Calculated properties

chlorine incorporated in place of oxygen in an amorphous In-Zn-O network (In-to-Zn ratio of 1 to 3), site: O, original neighbors: In 2.08 Å, In 2.11 Å, Zn 2.15 Å, In 2.35 Å | HSE06 (remark: a learned potential made the glass; not checked against measurements; one site in one model; includes a lasting rearrangement of the glass) | ΔE for filling V_O with ½Cl$_2$ (q = 0 → +1, E$_F$ = E$_{CBM}$, negative if favorable): -1.26 eV | ΔE for filling V_O with ½Cl$_2$ (q = +2 → +1, E$_F$ = E$_{CBM}$, negative if favorable): -0.76 eV
one Cl atom replacing one O atom in a-InGaZnO$_4$ at a reduced density of 4.75 g/cm³, O site with Zn–O = 2.06 Å and In–O = 2.07, 2.09 Å before defect formation | r²SCAN (remark: a learned potential made the glass; not checked against measurements; one site in one model; includes a lasting rearrangement of the glass) | ΔE for filling V_O with ½Cl$_2$ (q = 0 → +1, E$_F$ = E$_{CBM}$, negative if favorable): -2.14 eV | ΔE for filling V_O with ½Cl$_2$ (q = +2 → +1, E$_F$ = E$_{CBM}$, negative if favorable): -2.77 eV